Calculated properties

HfNbO4 [I-4m2], at 12 GPa | r2SCAN meta-GGA | product of resistivity and electron mean free path along the c direction: 43.64 10⁻¹⁶ Ω m²
Co2Si3 [P-3m1] | r2SCAN meta-GGA | product of resistivity and electron mean free path along the c direction: 21.22 10⁻¹⁶ Ω m²
AgZnSn [P63mc] | DFT (PBEsol) | product of resistivity and electron mean free path along the c direction: 12.59 10⁻¹⁶ Ω m²
KSnO3 [P4mm, no. 99] | r2SCAN meta-GGA | product of resistivity and electron mean free path along the c direction: 179.5 10⁻¹⁶ Ω m²
SrTiPd2Al [I-4m2, no. 119] | r2SCAN meta-GGA | product of resistivity and electron mean free path along the c direction: 26.56 10⁻¹⁶ Ω m²
BaPdSi3 [I4mm, no. 107] | r2SCAN meta-GGA | product of resistivity and electron mean free path along the c direction: 23.84 10⁻¹⁶ Ω m²
Hf4RhGa [P4/mmm, no. 123] | r2SCAN meta-GGA | product of resistivity and electron mean free path along the c direction: 28.70 10⁻¹⁶ Ω m²
MoAlC [P4/nmm, no. 129], in the NbAlC lattice | DFT (PBEsol) | product of resistivity and electron mean free path along the c direction: 44.02 10⁻¹⁶ Ω m²
Hf2GeAs3 [P-4m2, no. 115] | DFT (PBEsol) (remark: doubtful) | product of resistivity and electron mean free path along the c direction: 38.01 10⁻¹⁶ Ω m²
Rh2AgZn3 [P4/mmm, no. 123] | r2SCAN meta-GGA | product of resistivity and electron mean free path along the c direction: 21.45 10⁻¹⁶ Ω m²
LaZn3Si [I4mm, no. 107] | r2SCAN meta-GGA | product of resistivity and electron mean free path along the c direction: 32.10 10⁻¹⁶ Ω m²
tin arsenide [P63/mmc, no. 194] | r2SCAN meta-GGA | product of resistivity and electron mean free path along the c direction: 12.58 10⁻¹⁶ Ω m²
Sr2CuSi [R3m, no. 160] | r2SCAN meta-GGA | product of resistivity and electron mean free path along the c direction: 264.2 10⁻¹⁶ Ω m²
Zr2Ge [I4/mcm, no. 140] | r2SCAN meta-GGA | product of resistivity and electron mean free path along the c direction: 10.63 10⁻¹⁶ Ω m²
Ba2CuN2 [I4/mmm], on the lattice of Ca2CuN2 | r2SCAN meta-GGA | product of resistivity and electron mean free path along the c direction: 60.19 10⁻¹⁶ Ω m²
Ta2Mo3Ni [R-3m] | r2SCAN meta-GGA | product of resistivity and electron mean free path along the c direction: 10.75 10⁻¹⁶ Ω m²
strontium digallide [I41/amd, no. 141] | DFT (PBEsol) | product of resistivity and electron mean free path along the c direction: 24.77 10⁻¹⁶ Ω m²
Mg4AgCu [I422] | DFT (PBEsol) | product of resistivity and electron mean free path along the c direction: 12.09 10⁻¹⁶ Ω m²
CaAu3B [P-6m2] | r2SCAN meta-GGA | product of resistivity and electron mean free path along the c direction: 8.100 10⁻¹⁶ Ω m²
RuPdAs [P4/nmm, no. 129] | r2SCAN meta-GGA | product of resistivity and electron mean free path along the c direction: 12.99 10⁻¹⁶ Ω m²
Li2B [R-3m, no. 166], in the Mg2B lattice | DFT (PBEsol) | product of resistivity and electron mean free path along the c direction: 31.68 10⁻¹⁶ Ω m²
Au5Al [P-62m] | r2SCAN meta-GGA | product of resistivity and electron mean free path along the c direction: 8.292 10⁻¹⁶ Ω m²
SrCuGe3 [I4mm, no. 107] | r2SCAN meta-GGA | product of resistivity and electron mean free path along the c direction: 75.55 10⁻¹⁶ Ω m²
Hf2NbN2 [R3m, no. 160] | DFT (PBEsol) | product of resistivity and electron mean free path along the c direction: 21.31 10⁻¹⁶ Ω m²